Calculated properties

RuAgPt$_{2}$ (P3m1) by SevenNet-0 (machine-learned potential) => elastic constant C44 17.20 GPa, Poisson's ratio (Hill average) 0.415, longitudinal speed of sound in a polycrystal 4.003 km/s, transverse speed of sound in a polycrystal 1.523 km/s, elastic Debye temperature 205.3 K